Calculated properties

| compound | case | functional | remark | surface stress τ transverse to the 5.08 Å unit-cell edge (τ > 0 tensile) [N/m] | shear surface stress along the 5.08 Å cell edge (absolute value) [N/m] |
|---|---|---|---|---|---|
| substrate-free ZrO2 film 8 cation layers thick, cut parallel to the (112) plane of the tetragonal P42/nmc crystal | indexed on a 3.6 × 3.6 × 5.2 Å cell, bare | r²SCAN+rVV10 | not checked against measurements; it may have no barrier to the lower form; only metastable | 5.08 | 0.03 |